Task: estimate the rev-vdW-DF2 with spin-orbit coupling result for a 5-layer stack of WS2 in AbA BcB CaC BcB CbC stacking (sites labeled bottom to top, uppercase for anions and lowercase for cations) (remark: not checked against measurements).
Answer: E_CBM(0.53 Γ→K) − E_vac (top side) -4.376 eV, fraction of the CBM probability density in layer 1 from the bottom 22 %, fraction of the CBM probability density in layer 2 from the bottom 30 %, fraction of the CBM probability density in layer 3 from the bottom 22 %, fraction of the CBM probability density in layer 4 from the bottom 21 % and fraction of the CBM probability density in layer 5 from the bottom 4 %